First-principles data

## single Zn adatom at a close-packed step of Ta(110)
transition-state theory on r2SCAN+rVV10 with PBEsol's prefactor results
remark: this method missed its lab check on barriers; the slab's magnetism may be an artefact
per-path rate constant for hopping along the foot of the step at 25 °C: 5.3e+07 s⁻¹
per-path rate constant for hopping along the foot of the step at 100 °C: 4.4e+08 s⁻¹
per-path rate constant for hopping along the foot of the step at 250 °C: 5e+09 s⁻¹
per-path rate constant for hopping along the foot of the step at 400 °C: 1.9e+10 s⁻¹

## single Fe adatom at a close-packed step of Pt(100)
transition-state theory on r2SCAN+rVV10 results
remark: this method missed its lab check on barriers
per-path rate constant for hopping along the foot of the step at 25 °C: 0.10 s⁻¹
per-path rate constant for hopping along the foot of the step at 100 °C: 60 s⁻¹
per-path rate constant for hopping along the foot of the step at 250 °C: 84000 s⁻¹
per-path rate constant for hopping along the foot of the step at 400 °C: 4.7e+06 s⁻¹

## isolated Hf adatom at the A-type step (square microfacet) of Ni(111)
transition-state theory on r2SCAN+rVV10 with RPBE's prefactor results
remark: this method missed its lab check on barriers
per-path rate constant for hopping along the foot of the step at 25 °C: 7.3e+08 s⁻¹
per-path rate constant for hopping along the foot of the step at 100 °C: 3.6e+09 s⁻¹
per-path rate constant for hopping along the foot of the step at 250 °C: 2.1e+10 s⁻¹
per-path rate constant for hopping along the foot of the step at 400 °C: 5.8e+10 s⁻¹

## adsorbed Bi monomer at a type-B step (triangular microfacet) on Ag(111)
transition-state theory on PBEsol with r2SCAN+rVV10's prefactor results
remark: the same calculation in r2SCAN+rVV10 missed its lab check on barriers
per-path rate constant for hopping along the foot of the step at 25 °C: 240000 s⁻¹
per-path rate constant for hopping along the foot of the step at 100 °C: 5.2e+06 s⁻¹
per-path rate constant for hopping along the foot of the step at 250 °C: 1.8e+08 s⁻¹
per-path rate constant for hopping along the foot of the step at 400 °C: 1.2e+09 s⁻¹

## a single Al adatom at a close-packed step of Nb(110)
transition-state theory on PBEsol results
remark: the same calculation in r2SCAN+rVV10 missed its lab check on barriers
per-path rate constant for hopping along the foot of the step at 25 °C: 750000 s⁻¹
per-path rate constant for hopping along the foot of the step at 100 °C: 1.7e+07 s⁻¹
per-path rate constant for hopping along the foot of the step at 250 °C: 6.1e+08 s⁻¹
per-path rate constant for hopping along the foot of the step at 400 °C: 4.4e+09 s⁻¹

## adsorbed Cu monomer at a type-B step (triangular microfacet) on Mg(0001)
transition-state theory on r2SCAN+rVV10 results
remark: this method missed its lab check on barriers; the adatom is metastable, as it's lower once it enters or rearranges the surface
per-path rate constant for hopping along the foot of the step at 25 °C: 1.1e+08 s⁻¹
per-path rate constant for hopping along the foot of the step at 100 °C: 7.9e+08 s⁻¹
per-path rate constant for hopping along the foot of the step at 250 °C: 7.7e+09 s⁻¹
per-path rate constant for hopping along the foot of the step at 400 °C: 2.7e+10 s⁻¹

## isolated Cu adatom at the A-type step (square microfacet) of Hf(0001)
transition-state theory on PBEsol results
remark: the same calculation in r2SCAN+rVV10 missed its lab check on barriers
per-path rate constant for hopping along the foot of the step at 25 °C: 110000 s⁻¹
per-path rate constant for hopping along the foot of the step at 100 °C: 3.4e+06 s⁻¹
per-path rate constant for hopping along the foot of the step at 250 °C: 1.7e+08 s⁻¹
per-path rate constant for hopping along the foot of the step at 400 °C: 1.5e+09 s⁻¹

## adsorbed Sb monomer at a type-B step (triangular microfacet) on Rh(111)
transition-state theory on r2SCAN+rVV10 with PBEsol's prefactor results
remark: this method missed its lab check on barriers; the slab's magnetism may be an artefact
per-path rate constant for hopping along the foot of the step at 25 °C: 60 s⁻¹
per-path rate constant for hopping along the foot of the step at 100 °C: 7600 s⁻¹
per-path rate constant for hopping along the foot of the step at 250 °C: 1.9e+06 s⁻¹
per-path rate constant for hopping along the foot of the step at 400 °C: 4e+07 s⁻¹

## a single Hf adatom at a B step (with a triangular microfacet) of Ti(0001)
transition-state theory on RPBE with PBEsol's prefactor results
remark: the same calculation in r2SCAN+rVV10 missed its lab check on barriers; the adatom is metastable, as it's lower once it enters or rearranges the surface
per-path rate constant for hopping along the foot of the step at 25 °C: 1.5e+08 s⁻¹
per-path rate constant for hopping along the foot of the step at 100 °C: 9.4e+08 s⁻¹
per-path rate constant for hopping along the foot of the step at 250 °C: 7.9e+09 s⁻¹
per-path rate constant for hopping along the foot of the step at 400 °C: 2.6e+10 s⁻¹

## isolated Mn adatom at the A-type step (square microfacet) of Re(0001)
transition-state theory on r2SCAN+rVV10 results
remark: this method missed its lab check on barriers; functionals disagree on its spin
per-path rate constant for hopping along the foot of the step at 25 °C: 290000 s⁻¹
per-path rate constant for hopping along the foot of the step at 100 °C: 7.7e+06 s⁻¹
per-path rate constant for hopping along the foot of the step at 250 °C: 3.2e+08 s⁻¹
per-path rate constant for hopping along the foot of the step at 400 °C: 2.6e+09 s⁻¹

## single Ag adatom at a close-packed step of fcc Co(100)
transition-state theory on RPBE results
remark: the same calculation in r2SCAN+rVV10 missed its lab check on barriers
per-path rate constant for hopping along the foot of the step at 25 °C: 1e+10 s⁻¹
per-path rate constant for hopping along the foot of the step at 100 °C: 2.9e+10 s⁻¹

## adsorbed Au monomer at a type-B step (triangular microfacet) on Zr(0001)
transition-state theory on r2SCAN+rVV10 with PBEsol's prefactor results
remark: this method missed its lab check on barriers; the slab's magnetism may be an artefact
per-path rate constant for hopping along the foot of the step at 25 °C: 1.5e+06 s⁻¹
per-path rate constant for hopping along the foot of the step at 100 °C: 2.2e+07 s⁻¹
per-path rate constant for hopping along the foot of the step at 250 °C: 4.8e+08 s⁻¹
per-path rate constant for hopping along the foot of the step at 400 °C: 2.6e+09 s⁻¹